Calculated properties

At the hybrid DFT (HSE06) level, Ti2GeO6 (C222) (remark: doubtful: it includes the strain energy of another functional's geometry) shows an energy of mixing from TiO2 and GeO2 in the P6222 structure of -19.00 meV/atom.

According to vdW-DF-cx, TiGe2O6 (C222) (remark: doubtful: the cell and its end members may not have kept one structure) has an energy of mixing from TiO2 and GeO2 in the P6222 structure of -22.74 meV/atom.